Simulation summary

| Formula | Symmetry | Functional | Remark | Result | experiment |
|---|---|---|---|---|---|
| tetragonal LiCuFe2Te4 | I-42m | DFT (r2SCAN) | - | largest atomic moment 3.45 μB; magnetisation 0.00 T | - |
| cubic Ba2MgCoO6 | Fm-3m | DFT (r2SCAN) | - | largest atomic moment 1.47 μB; magnetisation 0.28 T; lead of parallel spins over the best other order 68 meV per magnetic atom | - |
| Na4MnH6 | Im-3m | DFT (r2SCAN) | - | largest atomic moment 0.83 μB; magnetisation 0.00 T; lead of parallel spins over the best other order -2 meV per magnetic atom | - |
| FeReO5 | C2/c | r2SCAN+U | - | largest atomic moment 3.68 μB; magnetisation 0.00 T; lead of parallel spins over the best other order -227 meV per magnetic atom | - |
| ZnNi2TeO6 | R3 | DFT (r2SCAN) | - | largest atomic moment 1.64 μB; magnetisation 0.00 T; lead of parallel spins over the best other order -8 meV per magnetic atom | - |
| B2 GdAu | - | DFT (r2SCAN) | - | largest atomic moment 7.18 μB; magnetisation 0.00 T; size of the spin polarisation at Fermi level 0.0 %; lead of parallel spins over the best other order -29 meV per magnetic atom | - |
| monoclinic KNiO2 | C2/c | r2SCAN+U | - | largest atomic moment 0.81 μB; magnetisation 0.00 T; lead of parallel spins over the best other order -1 meV per magnetic atom | - |
| cubic NbSBr | F-43m | r2SCAN+rVV10 | the magnetic order is undecided | largest atomic moment 0.38 μB; magnetisation 0.00 T | - |
| tetragonal Cr2Rh4ZnGe | P4/mmm | DFT (PBE) | - | largest atomic moment 2.56 μB; magnetisation 0.00 T; size of the spin polarisation at Fermi level 0.0 %; lead of parallel spins over the best other order -35 meV per magnetic atom | - |
| MnP-type FeS | Pnma | DFT (r2SCAN) | - | largest atomic moment 3.18 μB; magnetisation 0.00 T; size of the spin polarisation at Fermi level 0.0 %; lead of parallel spins over the best other order -184 meV per magnetic atom | FeS (hexagonal): ordered moment = 4 μB (for Fe, neutron diffraction) |
| Cs2MnF4 | P21/m | DFT (PBE) | - | largest atomic moment 3.90 μB; magnetisation 0.00 T; lead of parallel spins over the best other order 0.0 meV per magnetic atom | - |
| ScCo2Zn | Fm-3m | DFT (r2SCAN) | - | largest atomic moment 1.08 μB; magnetisation 0.00 T; size of the spin polarisation at Fermi level 0.0 %; lead of parallel spins over the best other order -61.7 meV per magnetic atom | - |
| orthorhombic FeSe2 | Cmce | DFT (r2SCAN) | - | largest atomic moment 3.14 μB; magnetisation 0.00 T; lead of parallel spins over the best other order -406.3 meV per magnetic atom | - |
| tetragonal CoBeB | I4mm | DFT (r2SCAN) | the magnetic order is undecided | largest atomic moment 0.22 μB; magnetisation 0.10 T; size of the spin polarisation at Fermi level 54 %; lead of parallel spins over the best other order 1.2 meV per magnetic atom | - |
| tetragonal Ti5Ga3 | I4/mcm | DFT (r2SCAN) | the magnetic order is undecided | largest atomic moment 0.65 μB; size of the spin polarisation at Fermi level 31 % | - |
| La2CuRuO6 | P21/c | DFT (r2SCAN) | - | largest atomic moment 1.12 μB; magnetisation 0.00 T; size of the spin polarisation at Fermi level 0.0 %; lead of parallel spins over the best other order -51.9 meV per magnetic atom | - |